Crystal  Symmetry  System  Functional  Remark  Specific surface energy [J/m^2]
GdMgAlSiN4  I-4  (101) surface plane  r2SCAN  may be polar  2.13
ordered Hf1.5Ti1.5Os4Sn  Pm-3m  (211) surface plane  r2SCAN+rVV10  -  3.19
Li3YSb2  P-3m1  (0001) surface plane, another termination  r2SCAN+rVV10  -  0.78
HfCoP  Pnma  (210) surface plane, nonmagnetic calculation  r2SCAN  -  1.98